Calculated properties

When a free-standing (010) slab, 1.17 nm thick, of NiSi [No. 62] (7 atomic layers, with 3.5 Cl atoms/nm² adsorbed in an ordered layer on the top face) is calculated with RPBE on rescaled r²SCAN geometries (remark: not checked against measurements), the E_ads per Cl atom (vs. ½ Cl2, negative = exothermic, ZPE excluded) is -1.92 eV.